Simulation summary

According to r2SCAN+rVV10, SiMe4 adsorbed on fluorinated monoclinic ZrO2(-111), with 18.0 F per nm² (coverage 0.75 per nm², intact) (remark: the surface is metastable, as it has a lower form) has a closest bonding distance of adsorbate H to surface Zr of 2.73 Å and a largest Δr(Si–C) upon adsorption of 0.014 Å.